Simulation summary

[MACE-MPA-0 (machine-learned potential)] O6 Si2 Sr1 Zn1 (space group R-3): C44 = 26.83 GPa, Poisson's ratio (Voigt–Reuss–Hill average) = 0.293, longitudinal wave speed cL in a polycrystal = 7.093 km s⁻¹, S-wave velocity of the polycrystalline material = 3.836 km s⁻¹, Debye temperature from elastic constants = 549.3 K